First-principles data

According to hybrid DFT (HSE06), PdCu6Ge (P-6m2, hexagonal) (remark: doubtful: it includes the strain energy of another functional's geometry) has a formation energy per atom of -0.09 eV per atom.
According to hybrid DFT (HSE06), Ag3Ga (P-6m2, hexagonal) has a N(E) within ~0.2 eV of EF of 0.161 states/eV per atom and a mean Fermi speed of 14.39 10⁵ m/s.
At the HSE12s level, TiNiAs (P63/mmc, hexagonal) shows a computed band-gap energy of 0.00 eV.
According to CAM-B3LYP, Tl2MnSnSe4 (I-42m, tetragonal) has a computed band-gap energy of 3.74 eV.
At the PET-OMAD-S (machine-learned potential) level, BaAuSi (Pmma) shows a Voigt–Reuss–Hill shear modulus of 25.68 GPa, a Hill Young's modulus EH of 66.86 GPa, a ν (Hill average) of 0.302, a polycrystalline longitudinal sound velocity of 3.436 km s⁻¹, a speed of sound (shear waves, polycrystal) of 1.831 km s⁻¹ and a ΘD (elastic) of 205.1 K.
At the SevenNet-0 (machine-learned potential) level, YTl2BiSeS3 (Pm, monoclinic) shows a speed of sound (shear waves, polycrystal) of 1.553 km s⁻¹ and a ΘD (elastic) of 170.3 K.
According to PBEsol+DMFT, VNbMoP3 (R3, rhombohedral) has a highest long-lived on-site d-electron moment in the paramagnetic (PM) phase of 0.217 Bohr magnetons, a largest unscreened (instantaneous) d-shell local moment of 1.856 Bohr magnetons and a QP mass enhancement of 1.178.
At the r2SCAN+D3(BJ)-ATM level, Zr2GaN (P63/mmc, hexagonal) shows a cell volume per atom of 16.0 Å3/atom.
At the PET-OMat-S+D3(BJ) (machine-learned potential) level, ordered In0.5Al0.5P (P-4m2, tetragonal) (under biaxial strain of +3% in the (001) plane) shows a cell volume per atom of 23.2 Å3/atom.
At the rev-vdW-DF2 level, SrRu2SiAs (I4mm, tetragonal) shows a cell volume per atom of 18.8 Å3/atom.
At the DFT (r2SCAN) level, BaSrAl2Ga2O8 (P-3, trigonal) (under biaxial strain of +0.5% in the (0001) plane) shows a strain energy Es of 0.515 meV/atom and an average in-plane stress (tensile positive) of 1.163 GPa.
At the hybrid DFT (HSE06) level, KTlSn2Br6 (R3, rhombohedral) shows a formation energy per atom of -1.11 eV per atom.
At the PET-OMat-S (machine-learned potential) level, ZrHf2B6 (P6/mmm, hexagonal) shows a lowest optical-branch frequency at the BZ center (negative for an imaginary mode) of 173.7 1/cm.
According to rVV10, Ag2HOCl (P4mm, tetragonal) has a cell volume per atom of 15.6 Å3/atom.
According to WC, Sc2SbAsSe6 (Pm) has a cell volume per atom of 25.0 Å3/atom.
According to DFT (r2SCAN), Sr3Ga2SnSi (Imm2, orthorhombic) has a lowest optical-branch frequency at the BZ center (negative for an imaginary mode) of 58.74 1/cm.
At the DFT (PBEsol) level, rubidium hexafluoroantimonate (RbSbF6) (Fm-3m, cubic) (constrained to the CsSbF6 lattice) shows a computed direct band gap of 5.322 eV.
According to DFT-LDA, Ga6N5P (P31m) has a computed band-gap energy of 1.32 eV.
According to PET-OMAD-S+D3(BJ) (machine-learned potential), 1T-hafnium diselenide (uniaxial strain ε = -0.8% along [11-20]) has a strain energy Es of 0.450 meV/atom and a uniaxial normal stress (compression negative) of -0.803 GPa.
According to DFT (PBEsol), L12 Pd3Sn (Pm-3m) (+3.6% biaxial strain in the (001) plane, other dimensions held) has a strain energy Es of 42.33 meV/atom and an average in-plane stress (tensile positive) of 11.27 GPa.
At the DFT (r2SCAN) level, Sr3Zn3BiAs2H3 (R3, rhombohedral) shows a computed band-gap energy of 1.46 eV.
According to hybrid DFT (HSE06), Mo3Cu (P2/m) has a N(E) within ~0.2 eV of EF of 0.534 states/eV per atom, a mean Fermi speed of 4.831 10⁵ m/s, a Voigt–Reuss–Hill shear modulus of 84.47 GPa, a Hill Young's modulus EH of 227.2 GPa, a ν (Hill average) of 0.345 and a polycrystalline longitudinal sound velocity of 5.990 km s⁻¹.
At the DFT (PBEsol) level, CaAu2Sn2 (I4/mmm, tetragonal) shows a cell volume per atom of 24.1 Å3/atom.
At the r2SCAN+rVV10 level, CrGa2Te4 (P-3m1, trigonal) shows a N(E) within ~0.2 eV of EF of 0.342 states/eV per atom, a spin polarization around the Fermi energy of 58.65 % and a max. atomic spin moment ms of 3.736 Bohr magnetons.